At the DFT-r2SCAN level, Hf2 N2 O1 in P2₁/m shows a volume of 12 Å3/atom.

According to DFT-r2SCAN, Ni2 Y2 Zn1 in Immm has a mean Y Bader volume of 16.2 Å^3, a mean Ni Bader volume of 19.8 Å^3 and a mean Zn Bader volume of 19.4 Å^3.

At the DFT-r2SCAN level, Pt1 Si1 in R3̄m shows an absorption cross section per unit volume of a small sphere in water from 400 to 700 nm of 23 μm²/μm³ and an absorption cross section per unit volume of a small sphere in water from 700 to 1350 nm of 4.0 μm²/μm³.

At the DFT-r2SCAN level, Ac1 K2 O6 Re1 in Fm3̄m shows a K 3p orbital occupancy per atom of 5.9, an occupied K 3p band centre relative to the VBM of -12.34 eV, an Ac 6d orbital occupancy per atom of 1.1, an occupied Ac 6d band centre relative to the VBM of -2.36 eV, an Ac 5f orbital occupancy per atom of 0.5 and an occupied Ac 5f band centre relative to the VBM of -1.73 eV.

At the r2SCAN+rVV10 level, Pt1 S4 Ti1 in P2/m shows a cohesive energy E_c including the spin-orbit interaction of 4.68 eV per atom.

According to r2SCAN+rVV10, Au1 Ga2 Se4 in P4̄2m has an Au 5d orbital occupancy per atom of 9.6, an occupied Au 5d band centre relative to E_F of -3.56 eV, a Ga 4s orbital occupancy per atom of 1.0, an occupied Ga 4s band centre relative to E_F of -7.46 eV, a Ga 4p orbital occupancy per atom of 1.7 and a Se 4p orbital occupancy per atom of 4.4.

According to DFT-r2SCAN, Co5 Mn1 in Cmmm has an on-site magnetic moment m_Mn of 3.44 μ_B.

At the DFT-r2SCAN level, CsClO2 in Cmcm shows a r²SCAN energy gap without spin-orbit interaction of 2.85 eV.

At the DFT-r2SCAN level, Fe4 Mo1 Ta1 in P3̄m1 shows a volume of 13 Å3/atom.

At the r2SCAN+rVV10 level, C10H8Br2N2Pb in C2/c shows an energy above hull (E_hull) of 187 meV atom⁻¹, an E_coh of 4.97 eV per atom, a volumetric mass density of 2.86 g/cm³ and a SOC-corrected formation energy of -0.114 eV per atom.

According to DFT-r2SCAN, Cu1 Ir1 Y2 in Fm3̄m has an electronic DOS at the Fermi energy of 0.57 per eV per atom.

According to r2SCAN+U+rVV10 shifted to the HSE06 gap, Br8 K3 Mn2 Tl1 in P3̄m1 has a n_o(589 nm) of 1.78 and a c-axis refractive index at 589 nm of 1.84.